First-principles data

Calculations on a (001)-oriented Co₄FeNi₇ surface (space group P-1, No. 2) (slab thickness = 12.0 Å) with HSE06 yield a work function of 4.34 eV.

With PBEsol, we obtain for P_Sb⁰ (site 1 of 4) in ordered In₀.₄Al₀.₆P₀.₂Sb₀.₈ (space group Imm2, No. 44) (50-atom host supercell, chemical potentials taken from the elemental phases) a formation energy of -0.33 eV.

Calculations on a (11-20)-oriented InTi₂ surface (space group P6₃/mmc, No. 194) (slab thickness = 7.0 Å) with HSE06 yield a density of states within about 0.2 eV of the Fermi level of 0.987 states/eV per atom.

Calculations on Va_Ru⁰ (site 1 of 4) in Al₄IrNiRu₄ (space group P4mm, No. 99) (40-atom host supercell, chemical potentials taken from the elemental phases) with r2SCAN (remark: doubtful) yield a formation energy of 1.59 eV.

With r2SCAN, we obtain for a thin film exposing the (010) face of PbS₂ (lead(IV) sulfide) (around 10 angstroms thick, outermost lead swapped out for manganese) a magnetic moment of 1.11 μB per atom.

With PET-OMat-S (machine-learned potential), we obtain for Co₂PdSi₂ (space group P4/mbm, No. 127) a formation energy of -0.53 eV per atom.

With rev-vdW-DF2, we obtain for Hf₂Se₆Zr (space group C2/m, No. 12) a computed smallest direct gap of 0.400 eV.

Calculations on the (001) surface of LaPdGe2 (space group Cmcm) (4.4 Å film) with PET-MAD-S 1.6 (machine-learned potential) yield a surface energy of 0.97 J/m².